CrNiRh6 (P4/mmm) by DFT-r2SCAN → mean spins by Hirshfeld partitioning (Cr) 2.63 μB
Ti3MnRu2 (P4/mmm) by DFT-r2SCAN → mean spins by Hirshfeld partitioning (Mn) 2.50 μB